Computed values

crystal & space group & case & method & remark & result \\
\hline
aniline adsorbed on Si(111), with one Cl on each top Si atom & - & coverage 0.87 per nm², intact & RPBE-D3//r²SCAN+rVV10 & not checked against measurements & adsorption energy, defined as E(adsorbate/surface) − E(surface) − E(free adsorbate) -0.37 eV \\
InGaZnO4 (amorphous, low density, 5.53 g/cm³) & - & Zn atom (bonded to 4 O; 2.43 Å from the defect) at interstitial H (charge -1; as a hydroxyl; nearest metals Ga at 2.2 Å, Zn at 2.4 Å, In at 2.7 Å, Ga at 2.8 Å and Zn at 2.9 Å) & DFT (r2SCAN) & such values missed their lab check; a learned potential made the glass; metals trap two of the electrons, and in HSE06 such forms are almost never as stable as charge +1; includes a lasting rearrangement of the glass & ⁶⁷Zn quadrupolar coupling constant C_Q 35.7 MHz; asymmetry η_Q of the quadrupole coupling tensor 0.42 \\
bare Cu(111) & - & one impact of a neutral 50 eV Ar atom, incident along the normal, on a line that passes 0.71 Å from Cu at the top and 1.90 Å from Cu at the top, slab at 0 K & r²SCAN+rVV10 on r²SCAN geometries & not checked against measurements; one trajectory, not a mean & permanent energy change of the relaxed substrate and any sputtered or scattered species at rest, referenced to the unbombarded substrate and free projectile 1.69 eV \\
a-InGaZnO (In:Ga:Zn = 1:4:1) & - & O atom (neighbours Ga at 1.82 Å (which has 4 O), Ga at 1.93 Å (3 O), In at 2.18 Å (5 O); 3.2 Å from the defect) at an O vacancy (charge +1; the missing O was bonded to 1 In and 3 Ga; nearest metals Ga at 1.8 Å, Ga at 2.1 Å, Ga at 2.5 Å, In at 2.5 Å and Ga at 3.2 Å) & DFT (r2SCAN) & a learned potential made the glass; this form is never the stable one in HSE06 & integrated s spin density within the atom's PAW sphere 0.007 electrons; atomic p spin population (PAW sphere) 0.062 electrons \\
bare monoclinic HfO2(-111) & - & ordered monolayer of the carboxylic acid C12H22O2 (R-COOH → RCOO* + H*, R = undec-10-enyl, H* on a surface anion) & r²SCAN+rVV10 on rev-vdW-DF2 geometries & this kind of calculation missed its lab check & surface coverage giving the lowest energy per molecule, out of 2.29 and 4.58 2.29 molecules/nm² \\
quartz (silicon(IV) oxide) & P3_221 & N_O-N_O complex, charge +1, spin 1/2, about C1 symmetry, nucleus: O with 2 Si at 1.59 to 1.63 Å, 2.74 Å from the atom with the most spin & PBEsol on HSE06 geometries & - & ¹⁷O A_iso -5.52 MHz; oxygen-17 anisotropic hyperfine constant b, defined by A∥ = a + 2b -2.84 MHz; nuclear quadrupole coupling constant of ¹⁷O -5.08 MHz; ∫(ρ↑ − ρ↓) dV over the atom's Voronoi cell 0.017 electrons \\
breakup of the free negative ion RuClBr⁻ into RuCl and Br⁻ fragments & - & - & ωB97M-V//ωB97X-D3(BJ) & not checked against measurements & D(0 K) 2.76 eV \\
pristine Co(0001) & - & reaction MoO2Cl2 → MoO2Cl* + Cl* at a full inhibitor layer of (dimethylamino)trimethylsilane (bound by SiMe3(NMe2) → SiC5H14N* + ½ H2; 2.0 per nm²), 1.47 nm² surface unit cell, gas-phase pressure of 10 Pa & transition-state theory on r²SCAN+rVV10 & not checked against measurements; from a constrained structure, not a true saddle; with estimated vibrations & lg(A/s⁻¹) for the forward reaction of the adsorbed reactant, T = 400 °C 13.2; log10 of the rate constant from the adsorbed state in s⁻¹ at 400 °C 12.7 \\
individual Ir adatom on Ru(0001) at +3% (tensile) in-plane biaxial strain & - & - & RPBE & not checked against measurements & hopping diffusion barrier E_hop along the lowest-barrier direction 0.657 eV \\
perovskite SrTiO3 with 1 Zn for Ti and 1 O vacancy in 4 formula units & - & lowest arrangement found, stress-free, space group Cm & DFT-PBEsol & not checked against measurements & lowest optical phonon frequency ω(Γ) for the 19-atom cell with no LO-TO correction 51 1/cm; maximum zone-center optical frequency ω_max for the 19-atom cell excluding LO-TO splitting 850 1/cm \\
wurtzite AlN & P63mc & Mg migration by the interstitial mechanism, path: the lowest for long-range travel within one plane, charge +2 & DFT-PBEsol & a rival form or path lies close; not checked against measurements & activation volume for migration (positive when the barrier increases with pressure) 1.3 Å³; biaxial strain sensitivity of the activation energy for migration, (001) plane, tension positive -30 meV/%; lower limit over orientations of the slope of hopping barrier versus tensile strain, uniaxial loading along [100] -43 meV/%; maximum strain derivative of the migration barrier over orientations, uniaxial stress along [100] (tensile strain positive) 17 meV/% \\
otherwise bare Ge(001)-(2×1) strained +1.5% in plane & - & reaction BH2* → BH* + H* (decomposition of an adsorbed fragment; the group's H moves to a surface Ge atom that is three or more bonds from its site, and its B atom bonds to a surface Ge atom that is bonded to its site) at the two atoms of one dimer (Ge-BH2 and Ge-H), cell cross-section 2.64 nm² parallel to the surface & r²SCAN+rVV10 & not checked against measurements; the surface rearranged as it relaxed & E_rxn 0.49 eV; ΔE_rxn, product at the best site found 0.01 eV \\
t-Hf0.5Zr0.5O2 (112) slab in vacuum (P42/nmc, 8 cation layers) & - & indexed on a 3.6 × 3.6 × 5.2 Å cell, Hf and Zr in alternate planes, with 1 × (3 O replaced by 2 N) on each face per 37 Å² cell & HSE06 on r²SCAN+rVV10 geometries & not checked against measurements; it may have no barrier to the lower form; only metastable & specific surface energy (mean of both faces, relative to the crystal and free NH3 and H2O at 0 K) 3.31 J/m^2; E_rel w.r.t. bulk monoclinic P21/c, NH3(g) and H2O(g) at 0 K 1071.6 meV per cation; abs(E_vac(top face) − E_vac(bottom face)) 0.08 eV \\
gas-phase dissociative ionization e⁻ + GeCl2(thf) → GeCl(thf) + Cl⁺ + 2 e⁻ & - & thf: tetrahydrofuran & ωB97M-V//ωB97X-D3(BJ) & not checked against measurements & thermodynamic threshold energy at 0 K 17.16 eV \\
W & Im-3m & step along [1-10] on the (110) surface, unreconstructed, one layer high, from the vicinal (9 9 -2) surface with terraces 14.2 Å wide, for the W atom with 11 neighbours within 3.28 Å & DFT-PBEsol & - & outward displacement from the bulk position normal to the vicinal surface 0.01 Å; mean bond strain with respect to the bulk crystal -0.4 %; occupied d-band center relative to the Fermi level -2.56 eV \\
OH-terminated m-ZrO2(-111) (4.5 bridging OH nm⁻²) & - & surface Zr atom (bonded to 7 O; 1.2 Å below the surface's top heavy atom; one of 3 alike) & r²SCAN on r²SCAN+rVV10 geometries & - & Bader effective charge of zirconium in the ground state 2.68 e; final-state Bader charge of Zr, including the core-hole charge 2.71 e \\
MoO(CH3)* fragmentation step giving MoO* + CH3* on an Mo(110) slab & - & - & harmonic transition-state theory on r²SCAN+rVV10//rev-vdW-DF2 & the same calculation in rev-vdW-DF2 missed its lab check on barriers & log10 of the rate constant of the forward reaction in s⁻¹ at 200 °C 8.8; log10 of the rate constant of the forward reaction in s⁻¹ at 300 °C 9.5; log10 of the rate constant of the forward reaction in s⁻¹ at 400 °C 9.9; log10 of the backward rate constant in site⁻¹ s⁻¹ at 300 °C and unit coverages 9.7 \\
Hf_Ta in TaSi2(10-12) (Si-terminated, site depth 1.2 Å) & - & - & BEEF-vdW on rescaled rev-vdW-DF2 geometries & the same calculation in rev-vdW-DF2 missed its lab check on pure metals & substitutional energy of Hf at the Ta site (μ_Hf and μ_Ta from the pure solids) -0.31 eV; solute segregation energy (zero at the corresponding site 4.2 Å deep, negative where this site is more stable) -0.37 eV \\
thermal ALD of RhAl on Al/Rh-terminated RhAl(110) using Rh(CH2CHCH2)(CO)2 and then AlH(CH3)2 & - & doses: 10 Pa for 2 s then 100 Pa for 10 s, with 5 s purges & a mean-field microkinetic model on optB88-vdW//rev-vdW-DF2 (worse than guessing on published processes) & this model missed its lab check; the model has no sink for the precursor's carbon, so any that stays limits growth; the cycles deposit an excess of the co-reactant's metal, off the film's composition, with solid C favoured; the co-reactant alone keeps depositing its own metal & net growth per cycle of aluminum at a deposition temperature of 400 °C 580 atoms/nm²; net growth per cycle of rhodium at a deposition temperature of 400 °C 1.3 atoms/nm² \\
AlB2-type zirconium boride & P6/mmm & r2SCAN lattice parameters and atomic positions & r²SCAN with spin–orbit coupling & - & specific Sharvin conductance, (0001) plane 0.305 ×10¹⁵ S/m²; specific Sharvin conductance, (10-10) plane 0.329 ×10¹⁵ S/m²; specific Sharvin conductance, (11-20) plane 0.330 ×10¹⁵ S/m²; specific Sharvin conductance, (10-11) plane 0.328 ×10¹⁵ S/m² \\
α-tin(II) oxide & - & V_O center, in the q = +2 charge state & DFT (r2SCAN) & such values missed their lab check & mean O 1s BE shift vs. defect-free bulk in the initial-state approximation (2 atoms 2.4 Å from the defect centre, lower-valued of 2 groups at this distance) 0.46 eV; initial-state O 1s core-level shift (CLS, binding-energy scale) from pristine bulk for one atom in the shell 2.4 Å from the defect center, higher in value of the shell's 2 site classes 0.53 eV; O 1s E_B(defective) − E_B(pristine) in the initial-state picture for an atom 2.5 Å from the defect centre 0.54 eV; initial-state O 1s core-level binding-energy shift relative to the perfect crystal, averaged over 2 atoms 3.8 Å from the defect center 0.53 eV; initial-state O 1s core-level binding-energy shift relative to the perfect crystal, averaged over 2 atoms 3.9 Å from the defect center 0.57 eV \\
polar orthorhombic (Pca21) HfO2 with Ce on 6.25% of the cation sites & - & clamped to the polar phase's (111) plane at 0% biaxial strain, in its own lowest orientation, one quasi-random Hf30Ce2O64 cell & r²SCAN+rVV10 & not checked against measurements & ΔE relative to the polar Pca2_1 film 0.0 meV per formula unit \\
the gas-phase reaction Hf(OMe)3(SMe) → Hf(OMe)3 + SMe & - & - & r²SCAN-D4//PBE0-D3(BJ) & not checked against measurements & bond dissociation enthalpy at 298 K 356.1 kJ/mol \\
amorphous In-Zn mixed oxide with a molar In-to-Zn ratio of 5:1 & - & O atom (bonded to 4 In at 2.14 to 2.32 Å), non-defective cell, melt-quench realization 1 & DFT (r2SCAN) & such values missed their lab check; a learned potential made the glass & NQCC C_Q for ¹⁷O -1.81 MHz; asymmetry η_Q of the quadrupole coupling tensor 0.51 \\